Calculated properties

Sb2Se3, sheet / LAK / electron affinity χ: 4.14 eV